Calculated properties

- Cd$_4$SeTe$_3$ (P$\bar{4}$3m), shear strain of +1.8% between the [001] and [110] directions: DFT (LDA) effective mass of electrons 0.04 mₑ
- layered perovskite Li$_2$O$_7$SrTa$_2$ (I4/mmm), lattice parameters set to Li$_2$CaTa$_2$O$_7$ values: DFT-PBEsol effective mass of electrons 0.41 mₑ
- KNiPS4 (P42/mnm), +1% biaxial strain in the (001) plane: DFT-PBEsol effective mass of electrons 1.12 mₑ
- CCaFKO$_3$ (P$\bar{6}$m2), (0001)-plane biaxial strain: +1%: DFT-PBE effective mass of electrons 0.61 mₑ
- CdMgO$_3$Sn (P4mm), under 4 GPa: PBE+D3(BJ) (remark: doubtful) effective mass of electrons 0.43 mₑ
- CrI$_2$ (chromium diiodide) (P2$_1$), (010)-plane biaxial strain: +4.5%: SCAN (remark: doubtful) effective mass of electrons 1.39 mₑ
- O$_5$TaV (Cm): rSCAN (remark: doubtful) effective mass of electrons 3.42 mₑ
- Ba$_3$O$_9$Ti$_2$Zr (Pmm2), under 16 GPa: GLLB-SC effective mass of electrons 0.92 mₑ
- CdMg$_2$O$_6$Zn$_3$ (Cm), -2.25% strain along the [001] axis, no transverse cell relaxation: DFT (r2SCAN) effective mass of electrons 0.25 mₑ
- manganese metagermanate ilmenite: DFT (r2SCAN) effective mass of electrons 0.33 mₑ
- Na$_2$NbO$_6$Ta (R3): DFT-PBE effective mass of electrons 0.77 mₑ
- MoTe$_4$W (P$\bar{6}$m2): DFT (LDA) effective mass of electrons 0.41 mₑ